Crystal & Space group & experiment & Functional & Bulk modulus [GPa] \\
\hline
CsIr2Si2 & I4/mmm, #139 & - & r2SCAN meta-GGA & 50 \\
YCuAl & P-62m, #189 & - & r2SCAN meta-GGA & 88 \\
CsGaS2-mC16 & - & - & r2SCAN meta-GGA & 16 \\
HgMnTe3O12 & P2 & - & r2SCAN meta-GGA & 77 \\
SnO2 & P-3m1, #164 & SnO2 (P42/mnm): bulk modulus = 205 GPa & r2SCAN+rVV10 & 72 \\
TaPd24Cu2Zn10Al11 & P-3m1, #164 & - & r2SCAN meta-GGA & 169 \\
SrTh13RuS13 & P4/mmm, #123 & - & r2SCAN+rVV10 & 117 \\
Rh3SnBi & Pnma, #62 & - & r2SCAN meta-GGA & 153 \\
Mg4Cd10SiTe16 & I-42m, #121 & - & r2SCAN+rVV10 & 34 \\
MgAlSi2Te6 & P312, #149 & - & r2SCAN meta-GGA & 17 \\
Na2NiGa6Al20O41 & C2/m, #12 & - & r2SCAN meta-GGA & 182 \\
Rb2ZnO2 & Ibam, #72 & - & r2SCAN+rVV10 & 48 \\
TlCaReO5 & Cmcm, #63 & - & r2SCAN meta-GGA & 26 \\
Ca3ZnO & Pm-3m, #221 & - & r2SCAN meta-GGA & 52 \\
ScPd2Zn & I4/mmm, #139 & - & r2SCAN meta-GGA & 140 \\
InSnTe2 & R-3m, #166 & - & r2SCAN+rVV10 & 48 \\
Ta7PtB8 & Pmmm, #47 & - & r2SCAN meta-GGA & 301 \\
Sc7In2B10Sb & P3m1, #156 & - & r2SCAN meta-GGA & 128 \\
TlSmS2 & R-3m, #166 & - & r2SCAN+rVV10 & 51 \\
Sr2PtGe3 & Pmm2, #25 & - & r2SCAN meta-GGA & 61 \\
MgSc2Ga2O7 & P63mc, #186 & - & r2SCAN meta-GGA & 185 \\
NaIrS2 & R-3m, #166 & - & r2SCAN+rVV10 & 81 \\
KBa2PCl2 & P63mc, #186 & - & r2SCAN+rVV10 & 26 \\
Hf6Ta3Sn4C6 & P-3m1, #164 & - & GGA-PBEsol & 159 \\